Calculated properties

Formula; Space group; Case; Theory; Result
PrCu2Ge2; I4/mmm; (103) slab; the study of adsorption in HSE06 (starting from r2SCAN's structures); "E_ads of COOH (HSE06) -1.16 eV; HSE06 adsorption energy difference (COOH minus HCOO) 1.078 eV; E_ads of HCOO (HSE06) -2.24 eV"
Na2AgSn2; I41/amd; (101) slab; the study of adsorption in HSE06 (starting from r2SCAN+rVV10's structures); "E_ads of COOH (HSE06) -0.96 eV; E_ads of HCOO (HSE06) -1.96 eV; HSE06 adsorption energy difference (COOH minus HCOO) 1.003 eV"
Ni2Zn3Ge; Fd-3m; (100) slab; the study of adsorption in HSE06 (starting from r2SCAN's structures); "E_ads of COOH (HSE06) -0.92 eV; HSE06 adsorption energy difference (COOH minus HCOO) 0.877 eV; E_ads of HCOO (HSE06) -1.80 eV"
Sr3Au3Al2; Cmcm; (010) slab; the study of adsorption in HSE06 (starting from r2SCAN's structures); "E_ads of COOH (HSE06) -1.37 eV; HSE06 adsorption energy difference (COOH minus HCOO) 1.916 eV; E_ads of HCOO (HSE06) -3.29 eV"
Ni7Zn6Ge2; Fd-3m; (110) slab; the study of adsorption in HSE06 (starting from r2SCAN's structures); "E_ads of COOH (HSE06) -1.20 eV; HSE06 adsorption energy difference (COOH minus HCOO) 0.433 eV; E_ads of HCOO (HSE06) -1.64 eV"
Sr3Cu4Ge4; Immm; (114) surface; the study of adsorption in HSE06 (starting from r2SCAN's structures); "E_ads of COOH (HSE06) -1.37 eV; HSE06 adsorption energy difference (COOH minus HCOO) 1.112 eV; E_ads of HCOO (HSE06) -2.49 eV"
TaNiP2; Pnma; (001) slab; the study of adsorption in HSE06 (starting from r2SCAN's structures); "E_ads of COOH (HSE06) -0.74 eV; HSE06 adsorption energy difference (COOH minus HCOO) 0.255 eV; E_ads of HCOO (HSE06) -0.99 eV"
CaAg4Al2; I4/mmm; (110) slab; the study of adsorption in HSE06 (starting from r2SCAN's structures); "E_ads of COOH (HSE06) -1.20 eV; HSE06 adsorption energy difference (COOH minus HCOO) 1.439 eV; E_ads of HCOO (HSE06) -2.64 eV"